{"formula": "interface between Re and a-SiO₂", "xc": "r²SCAN with HSE06 band edges", "remark": "a learned potential made the glass; doubtful", "p-type barrier height [eV]": 5.013}
{"formula": "interface between Al₃Cd and a-SiO₂", "xc": "r²SCAN with HSE06 band edges", "remark": "a learned potential made the glass; doubtful", "p-type barrier height [eV]": 5.249}
{"formula": "I4/mcm Ta2B(101) on C2/c Bi2Se3O10(110)", "xc": "r²SCAN+rVV10 with HSE06 band edges", "remark": "this method failed a lab check: a barrier's change between two metals on one substrate", "p-type barrier height [eV]": 2.42}
{"formula": "interface between largely disordered PtY and a-ZrO₂", "xc": "r²SCAN with HSE06 band edges", "remark": "a learned potential made the glass; doubtful", "p-type barrier height [eV]": 4.32}
{"formula": "interface between largely disordered VY and a-Al₂O₃, with 4.5 interfacial O atoms per nm²", "xc": "r²SCAN with HSE06 band edges", "remark": "a learned potential made the glass; doubtful", "p-type barrier height [eV]": 5.224}
{"formula": "Bi3Ba on amorphous HfO2", "xc": "r²SCAN with HSE06 band edges", "remark": "a learned potential made the glass; doubtful", "p-type barrier height [eV]": 4.329}
{"formula": "interface between largely disordered Lu and a-Al₂O₃, with 7 interfacial O atoms per nm²", "xc": "r²SCAN with HSE06 band edges", "remark": "a learned potential made the glass; doubtful", "p-type barrier height [eV]": 5.257}
{"formula": "interface between largely disordered TlV and a-Al₂O₃, with 2 interfacial O atoms per nm²", "xc": "r²SCAN with HSE06 band edges", "remark": "a learned potential made the glass; doubtful", "p-type barrier height [eV]": 4.489}
{"formula": "Al3W on amorphous HfSiO4", "xc": "r²SCAN with HSE06 band edges", "remark": "a learned potential made the glass; doubtful", "p-type barrier height [eV]": 4.905}
{"formula": "interface between crystalline HfN and a-HfO₂, with 7 interfacial O atoms per nm²", "xc": "r²SCAN with HSE06 band edges", "remark": "a learned potential made the glass; doubtful", "p-type barrier height [eV]": 3.784}
{"formula": "Zr3Cr on amorphous HfO2", "xc": "r²SCAN with HSE06 band edges", "remark": "a learned potential made the glass; doubtful", "p-type barrier height [eV]": 4.41}
{"formula": "interface between TaSi₃ and a-HfO₂", "xc": "r²SCAN with HSE06 band edges", "remark": "a learned potential made the glass; doubtful", "p-type barrier height [eV]": 3.885}
{"formula": "interface between Co₃Ru and a-ZrO₂", "xc": "r²SCAN with HSE06 band edges", "remark": "a learned potential made the glass; doubtful", "p-type barrier height [eV]": 3.403}
{"formula": "Hf3La on amorphous Al2O3", "xc": "r²SCAN with HSE06 band edges", "remark": "a learned potential made the glass; doubtful", "p-type barrier height [eV]": 4.934}
{"formula": "a-AlNbO₄ on 4H-SiC", "xc": "r²SCAN with hybrid band edges", "remark": "a learned potential made the glass", "hole injection barrier [eV]": 2.782}
{"formula": "AlPb on amorphous SiO2", "xc": "r²SCAN with HSE06 band edges", "remark": "a learned potential made the glass; doubtful", "p-type barrier height [eV]": 5.403}
{"formula": "a-Hf₀.₈Sr₀.₂O₁.₃₁N₀.₃₃ on 4H-SiC", "xc": "r²SCAN with hybrid band edges", "remark": "a learned potential made the glass", "hole injection barrier [eV]": 1.089}
{"formula": "interface between Ru₃Sr and a-HfO₂", "xc": "r²SCAN with HSE06 band edges", "remark": "a learned potential made the glass; doubtful", "p-type barrier height [eV]": 4.626}
{"formula": "interface between crystalline MoTi and a-HfSiO₄, with 7 interfacial O atoms per nm²", "xc": "r²SCAN with HSE06 band edges", "remark": "a learned potential made the glass; doubtful", "p-type barrier height [eV]": 4.252}
{"formula": "a-Zr₀.₇Si₀.₃O₁.₇₁N₀.₁₉ on 4H-SiC", "xc": "r²SCAN with hybrid band edges", "remark": "a learned potential made the glass", "hole injection barrier [eV]": 1.823}
{"formula": "a-Zr₀.₇Si₀.₃O₂ on GaN", "xc": "r²SCAN with hybrid band edges", "remark": "a learned potential made the glass", "hole injection barrier [eV]": 1.107}
{"formula": "Fm-3m LaSb(100) on Fm-3m PbF2(110)", "xc": "r²SCAN+rVV10 with HSE06 band edges", "remark": "this method failed a lab check: a barrier's change between two metals on one substrate", "p-type barrier height [eV]": 3.99}
{"formula": "interface between crystalline MgNb and a-HfSiO₄, with 7 interfacial O atoms per nm²", "xc": "r²SCAN with HSE06 band edges", "remark": "a learned potential made the glass; doubtful", "p-type barrier height [eV]": 5.053}
{"formula": "a-P₀.₆Ta₀.₄O₂.₅ on GaN", "xc": "r²SCAN with hybrid band edges", "remark": "a learned potential made the glass", "hole injection barrier [eV]": 1.127}
{"formula": "interface between crystalline Ru and a-HfSiO₄", "xc": "r²SCAN with HSE06 band edges", "remark": "a learned potential made the glass; doubtful", "p-type barrier height [eV]": 4.121}
{"formula": "a-Si₀.₉Zn₀.₁O₁.₉ on 4H-SiC", "xc": "r²SCAN with hybrid band edges", "remark": "a learned potential made the glass", "hole injection barrier [eV]": 3.582}
{"formula": "amorphous B0.9Nb0.1O1.6 on 4H-SiC", "xc": "r²SCAN with hybrid band edges", "remark": "a learned potential made the glass", "hole injection barrier [eV]": 3.495}
{"formula": "interface between Zr₃Rh and a-ZrO₂", "xc": "r²SCAN with HSE06 band edges", "remark": "a learned potential made the glass; doubtful", "p-type barrier height [eV]": 4.149}
{"formula": "interface between crystalline MoWC₂ and a-HfO₂, with 4.5 interfacial O atoms per nm²", "xc": "r²SCAN with HSE06 band edges", "remark": "a learned potential made the glass; doubtful", "p-type barrier height [eV]": 3.803}
{"formula": "interface between crystalline Hf₃Sc and a-Al₂O₃", "xc": "r²SCAN with HSE06 band edges", "remark": "a learned potential made the glass; doubtful", "p-type barrier height [eV]": 4.73}
{"formula": "interface between AlRu and a-Al₂O₃", "xc": "r²SCAN with HSE06 band edges", "remark": "a learned potential made the glass; doubtful", "p-type barrier height [eV]": 4.551}
{"formula": "a-Ga₀.₇Tb₀.₃O₁.₅ on 4H-SiC", "xc": "r²SCAN with hybrid band edges", "remark": "a learned potential made the glass; 4f levels left out", "hole injection barrier [eV]": 2.436}